PBEsol on HSE06 geometries run on 4H-silicon carbide, complex formed by a substitutional O impurity at the C site and a vacancy on the C sublattice (OC–VC), 4H polytype, charge +1, spin 1/2, on the hexagonal site of C and the quasi-cubic site of C, about Cs symmetry, nucleus: C with 4 Si at 1.87 to 1.90 Å, 1.87 Å from the atom with the most spin, mean of 2 alike finished: A_iso(¹³C) = 21.5 MHz, anisotropic ¹³C HFC A_aniso (A∥ = A_iso + 2A_aniso) = 5.16 MHz, spin density integrated over the atom's Voronoi cell = 0.053 electrons